Calculated properties

YbCl2 (Pbca) / r2SCAN shifted to the HSE06 gap with spin–orbit coupling / refractive index for 589 nm light polarised parallel to the a-axis: 1.92 / index of refraction along b at a wavelength of 589 nm: 1.93 / refractive index at 589 nm for light polarized along c: 1.93
monoclinic CsCaCuCl$_{4}$ (cesium calcium copper chloride) (P2$_{1}$/m) / r2SCAN+rVV10 shifted to the HSE06 gap / index of refraction along b at a wavelength of 589 nm: 1.74 / refractive index n for 589 nm light polarised at 18° to the c axis: 1.77 / n(589 nm) at 36° from the a axis: 1.78